Crystal & Case & Functional & Remark & Defect formation energy for electrons exchanged with the electrode Fermi level, with respect to O$_2$ molecules [eV] & Electrode scavenging energy for this O, substituting an interior N that is pushed to or towards the interface, negative if favorable [eV] & Energy change on transferring O from this site to a pre-existing N vacancy in the gate metal (negative if favorable) [eV] & Segregation energy of this site's O to the nearer interface (negative = segregation favored) [eV] \\
\hline
V_O defect in the TiN(001)–a-Al$_2$O$_3$–TiN(001) sandwich & 6.8 Å from the electrode's outer plane at interface 2, in the amorphous Al2O3, at a site bonded to 3 Al, 8.6×10¹³ per cm² & LAK & one site in one model; not checked against measurements & 6.30 & 6.87 & 1.81 & 1.62 \\